Simulation summary

We ran r2SCAN+rVV10 on a surface Si atom (bonded to 2 Si, and to Cl and Nb of the adsorbate; 0.2 Å above the adsorbate-free surface's top heavy atom) beside reacted NbCl5 (split into Cl2Nb (on Si) and 3 × Cl (on Si)) on bare Si(100), with buckled dimers (p(2×2)) (coverage 0.85 per nm²) (remark: other products may be lower) and found that its minimum Si–Si bond length is 2.39 Å, its longest Si–Si bond length is 2.43 Å, its interatomic distance of the Si-Cl bond (substrate to adsorbate) is 2.13 Å and its interatomic distance of the Si-Nb bond (substrate to adsorbate) is 2.54 Å.